Computed values

compound; case; method; remark; initial-state As 3d core-level shift (CLS) in binding energy vs. pristine bulk, mean over 2 atoms 3.3 Å from the defect centre [eV]; initial-state As 3d core-level shift (CLS) in binding energy vs. pristine bulk, mean over 2 atoms 4.5 Å from the defect centre [eV]; initial-state As 3d core-level shift (CLS) in binding energy vs. pristine bulk, mean over 2 atoms 5.1 Å from the defect centre [eV]; initial-state As 3d core-level shift (CLS) in binding energy vs. pristine bulk, mean over 2 atoms 5.2 Å from the defect centre [eV]; initial-state As 3d core-level shift (CLS) in binding energy vs. pristine bulk, mean over 2 atoms 5.4 Å from the defect centre [eV]; initial-state chemical shift of the arsenic 3d binding energy for one atom 5.9 Å from the centre of the defect, referenced to the perfect lattice [eV]
zincblende GaAs; (C_As–Ga_As) defect complex, charge state +1; r2SCAN; "such values missed their lab check; the ground state's spin is unsure; one k-point can split like atoms by about 0.3 eV"; 0.29; 0.34; 0.04; 0.01; 0.37; -0.01